First-principles data

formula	space group	case	theory	remark	result
HfRh2Pd	P4/mmm, #123	-	r²SCAN	-	average QTAIM atomic volume of Hf 11.9 Å3; average QTAIM atomic volume of Rh 16.5 Å3; average QTAIM atomic volume of Pd 16.1 Å3
NbS	P-6m2, #187	-	r²SCAN	metallic, and in good metals electrons carry most of the heat	κe (Wiedemann–Franz, 300 K) 40 W/(m K); ratio of bulk modulus to shear modulus 1.79; compressional wave velocity 7.05 km s⁻¹; shear sound velocity 3.99 km s⁻¹; vm 4.44 km s⁻¹; Debye temperature (ΘD) 528 K; minimum lattice thermal conductivity 1.3 W/(m K)
Cu2CoF8	P-1	-	r2SCAN+U+rVV10	-	electron effective mass m* 32.00 mₑ
Nb2VS4	C2/m, #12	-	HSE06	-	computed band gap 0.0 eV
EuPt4B	P6/mmm, #191	-	r²SCAN	-	NN Pt–B separation 2.19 Å; dNN(Pt–Pt) 2.75 Å; NN Eu–Pt separation 3.13 Å
Hf6CrSb2	P-62m, #189	-	r²SCAN	-	computed energy gap including spin-orbit interaction 0.00 eV
Zr5Sn4	P6_3/mcm, #193	-	r²SCAN	-	real part of the relative permittivity at 633 nm 2.5; imaginary part of the dielectric function at 633 nm 21
AuP3	Pmmn, #59	-	r²SCAN	-	L* (CIELAB colour) 70; a* -1; color parameter b* -4; CIELAB chroma 4
Rb2K2P3	Cmcm, #63	-	r2SCAN+rVV10	-	dNN(P–P) 2.18 Å; NN K–P separation 3.31 Å; NN Rb–P separation 3.43 Å
FrScS2	R-3m, #166	-	r2SCAN+rVV10	-	electron DOS effective mass 1.3 mₑ; electron effective density of states (Nc) at 300 K 3.7e+19 cm^-3; splitting between the lowest and second-lowest conduction bands 1.57 eV; mh 0.91 mₑ; valence-band density-of-states effective mass 1.3 mₑ; VB effective density of states at 300 K 3.6e+19 cm^-3
FrSbCl6	C2/c	121Sb Mössbauer spectrum	r2SCAN+rVV10	-	isomeric shift of Sb referred to InSb 4.72 mm/s; Sb quadrupole coupling constant 0.60 mm/s; Vzz(Sb) -1.37 ×10²¹ V/m²; ηQ(Sb) 0.50
Ba2Pd6SnGe	C2/m, #12	-	r²SCAN	-	σ_abs/V for a small spherical nanoparticle in water at λ = 400–700 nm 19 μm²/μm³; σ_abs/V for a small spherical nanoparticle in water at λ = 700–1350 nm 7.1 μm²/μm³